At the transition-state theory on r²SCAN+rVV10 level, the reaction [C5H9O2]* + MoO2Cl2 → Cl* + [C5H9O2]MoO2Cl at a full inhibitor layer of pivalic acid (bound by tBuCOOH + OH* → C5H9O2* + H2O; 2.8 per nm²), less one molecule per cell, on amorphous SiO2 surface with an OH density of 4.1 nm⁻² (1.45 nm² cell, gas at 10 Pa) (remark: not checked against measurements; one patch of a glass that a learned potential made; the slab has a lower form; with estimated vibrations) shows a log10(r_net / s⁻¹) per site at 250 °C, competing reactions neglected of -10.8, a log10(r_net / s⁻¹) per site at 400 °C, competing reactions neglected of -8.6 and a log10(r_net / s⁻¹) per site at 550 °C, competing reactions neglected of -7.2.